DFT results

Na₂ZnGe₂S₆ (space group #9)
functional: RPBE
remark: it relaxed far from the starting structure
cell length a: 7.696 Å
b lattice parameter: 12.750 Å
cell length c: 12.104 Å
beta: 104.19 °

rhombohedral CuFeO₂
functional: LAK
cell length a: 3.078 Å
cell length c: 17.254 Å
expt.: a = 3.03, c = 17.13 Å (delafossite)